Computed values

Ag2SiSe3 [P1], interstitial H / r2SCAN+rVV10, against HSE06's band edges / defect's donor level, below the conduction-band bottom: 1.17 eV / interstitial hydrogen's acceptor level above the valence-band top: 0.89 eV / defect's deepest level, from the nearer band edge: 0.89 eV
SrAs4 [P41212], H_i center / r2SCAN, against HSE06's band edges / defect's donor level, below the conduction-band bottom: 0.68 eV / interstitial hydrogen's acceptor level above the valence-band top: 0.92 eV / defect's deepest level, from the nearer band edge: 0.68 eV
BeKSb [P63/mmc], H_i center / r2SCAN+rVV10, against HSE06's band edges / defect's donor level, below the conduction-band bottom: 1.24 eV / interstitial hydrogen's acceptor level above the valence-band top: 0.16 eV / defect's deepest level, from the nearer band edge: 0.16 eV
ZnBeSe2 [Pna21], Cl on Se's site / r2SCAN+rVV10, against HSE06's band edges / defect's donor level, below the conduction-band bottom: 1.08 eV / defect's acceptor level, above the valence-band top: 2.62 eV / defect's deepest level, from the nearer band edge: 1.08 eV
K2ZnO2 [Ibam], N on O's site / r2SCAN+rVV10, against HSE06's band edges / defect's donor level, below the conduction-band bottom: 2.99 eV / dopant's acceptor level above the valence-band top: 2.49 eV / defect's deepest level, from the nearer band edge: 1.32 eV
PbI2 [P63/mmc], H_i center / r2SCAN+rVV10, against HSE06's band edges / defect's donor level, below the conduction-band bottom: 1.68 eV / interstitial hydrogen's acceptor level above the valence-band top: 1.18 eV / defect's deepest level, from the nearer band edge: 1.18 eV
WScN3 [R-3], H_i center / r2SCAN, against HSE06's band edges / defect's donor level, below the conduction-band bottom: 0.22 eV / interstitial hydrogen's acceptor level above the valence-band top: 2.72 eV / defect's deepest level, from the nearer band edge: 0.22 eV
ReSeS [F-43m], H_i center / r2SCAN+rVV10, against HSE06's band edges / defect's donor level, below the conduction-band bottom: 1.07 eV / interstitial hydrogen's acceptor level above the valence-band top: 0.80 eV / defect's deepest level, from the nearer band edge: 0.27 eV